α-cristobalite SiO2(101) surface with a single-silanol density of 4.9 nm⁻², reaction Mo(CO)6 → Mo(CO)5* + CO, 1.63 nm² cell | HSE06-D3(BJ)//r2SCAN+rVV10 (remark: r2SCAN+rVV10 missed its lab check on barriers) | activation barrier (from the adsorbed state): 1.34 eV | transition-state energy (relative to the separated reactants): 0.73 eV
clean (100)-oriented TiN surface, reaction CH3O3S* + H2 → MeSO3H + H* at a full inhibitor layer of methanesulfonic acid (bound by MeSO3H → CH3SO3* + ½ H2; 5.6 per nm²), 1.78 nm² cell | optB88-vdW//r2SCAN+rVV10 (remark: r2SCAN+rVV10 missed its lab check on layers' densities and losses) | activation barrier (from the adsorbed state): 2.69 eV | transition-state energy (relative to the separated reactants): 2.61 eV | reaction energy (from the separated reactants to the adsorbed products): 2.11 eV | reaction energy (from the separated reactants to the separated products): 3.29 eV | desorption energy of the gaseous product: 1.18 eV
Si(100)-(2×1), with one H on each dimer atom, carrying the product of Mo(MeCp)(CO)2(NO) → Mo(MeCp)(CO)(NO)* + CO, reaction MoH(MeCp)(CO)(NO)* + H2 → MoH2(CO)(NO)* + MeCpH, 1.18 nm² cell | optB88-vdW//r2SCAN+rVV10 (remark: not checked against measurements; a lower path may exist) | activation barrier (from the adsorbed state): 1.47 eV | transition-state energy (relative to the separated reactants): 1.37 eV
aminated (001) facet of monoclinic HfO2 with bridge sites occupied by NH2 at 3.8 groups/nm² and OH at 3.8 groups/nm², reaction O-H* + MoO2Cl2 → O-MoO2Cl* + HCl, 1.06 nm² cell | HSE06-D3(BJ)//r2SCAN+rVV10 (remark: r2SCAN+rVV10 missed its lab check on barriers; a lower path may exist; the products lie above the transition state; the saddle may be that of another motion; the slab has a lower form) | activation barrier (from the adsorbed state): 1.34 eV | transition-state energy (relative to the separated reactants): -0.80 eV
Cu(100) (clean surface), reaction HfCp(NMe2)3 → Hf(C5H5)(NMe2)2* + NMe2* (HfCp(NMe2)3 = (cyclopentadienyl)tris(dimethylamido)hafnium), 1.01 nm² cell | RPBE//r2SCAN+rVV10 (remark: r2SCAN+rVV10 missed its lab check on barriers; crowded by its periodic images; the adsorbed molecule has a nearly broken bond) | activation barrier (from the adsorbed state): 0.82 eV
amorphous Si3N4 with 4.3 NH2 and 4.3 NH per nm², carrying the product of N-H* + Ru(dmpd)2 → N-Ru(dmpd)* + Hdmpd, reaction Ru(dmpd)* + H2 → RuH* + Hdmpd, 1.16 nm² cell | ωB97M-V//r2SCAN+rVV10 (remark: not checked against measurements; a spin crossing wasn't calculated; its edge-sharing tetrahedra may be unusually reactive; one patch of a glass that a learned potential made; the precursor's own reaction is doubtful; the saddle covers only part of the step; the slab has a lower form) | activation barrier (from the adsorbed state): 0.94 eV | transition-state energy (relative to the separated reactants): 0.71 eV